Task: estimate the optB86b-vdW result for TaTe₃ (Cmcm).
Answer: volume 26.5 Å³/atom

Q: What does Boltzmann equation in r²SCAN+rVV10 give for chalcopyrite LiGaTe₂ (I4̄2d)?
A: The share of the lattice thermal conductivity that is tunnelling between modes at 300 K by the Boltzmann equation in r2SCAN is 1.00 %, the ratio of the best direction's lattice thermal conductivity to the worst's at 300 K by the Boltzmann equation in r2SCAN is 1.36, the lattice thermal conductivity in its worst direction at 300 K by the Boltzmann equation in r2SCAN is 5.28 W/(m K), the mean width of the phonons, as a share of their frequency, at 300 K by the Boltzmann equation in r2SCAN is 1.00 % and the mean lattice thermal conductivity in r2SCAN with dispersion forces at 300 K is 5.9 W/(m K).

Q: What does HSEsol give for In2HfS3 (P21/m)?
A: The magnetic moment is 0.00 μB/atom.

Task: estimate the HSE06 result for Mg₂NCl (R3̄m).
Answer: lattice thermal conductivity along a at 300 K by the Boltzmann equation in HSE06 11.21 W/(m K), lattice thermal conductivity along b at 300 K by the Boltzmann equation in HSE06 11.21 W/(m K), lattice thermal conductivity along c at 300 K by the Boltzmann equation in HSE06 4.42 W/(m K), free path beyond which half of the heat is carried at 300 K by the Boltzmann equation in HSE06 7.8 nm, mean lattice thermal conductivity with one isotope of each element at 300 K by the Boltzmann equation in HSE06 9.28 W/(m K) and share of the heat-carrying phonons' scattering that is by four-phonon collisions at 300 K by the Boltzmann equation in HSE06 22.1 %

Q: What does r²SCAN+U give for K₂Fe₄O₇ (P3̄1m)?
A: The calculated band gap is 2.33 eV.
In experiments on K2Fe4O7 (P-31m), the optical gap is 1.44 eV (powder, UV-visible diffuse reflectance).

Task: estimate the HSE06 result for defect chalcopyrite ZnGa₂Te₄ (I4̄) (temperature: 300, grain: 1).
Answer: lattice thermal conductivity along c at 300 K by the Boltzmann equation in HSE06 5.98 W/(m K)

Task: estimate the G0W0 from r²SCAN result for ScHf₃N₄ (Pm3̄m).
Answer: lifetime of electrons at 2 eV by G0W0 6.9 fs, inelastic mean free path of electrons at 2 eV by G0W0 6.0 nm, inelastic mean free path of electrons at 5 eV by G0W0 1.08 nm, lifetime of holes at 2 eV by G0W0 6.9 fs and inelastic mean free path of holes at 2 eV by G0W0 6.6 nm

Task: estimate the r2SCAN result for Mg₂Pd₃In₃ (P6₃/mcm).
Answer: volume 18.5 Å³/atom

Task: estimate the r²SCAN+DMFT at 600 K with J = 0.55 eV and a fixed double counting, paramagnetic, with an assumed rate for phonons result for Mn₃SnH (Pm3̄m) (j: 0.55, double counting: fixed, bands: r2scan, kelvin: 600).
Answer: paramagnet's resistivity at 600 K by DMFT 203 μΩ cm and paramagnet's Seebeck coefficient at 600 K by DMFT -2 μV/K

Task: estimate the r2SCAN result for CaAuGa (Pnma).
Answer: formation energy -0.77 eV/atom

Q: What does HSE06 give for BaSrFe₄O₈ (P3̄1m)?
A: The free path beyond which half of the heat is carried at 300 K by the Boltzmann equation in HSE06 is 2.1 nm and the share of the heat-carrying phonons' scattering that is by four-phonon collisions at 300 K by the Boltzmann equation in HSE06 is 27.0 %.

Q: What does r²SCAN+rVV10 give for the (100) surface of low-temperature GeS₂ (Fdd2)?
A: The surface energy is 0.46 J/m2.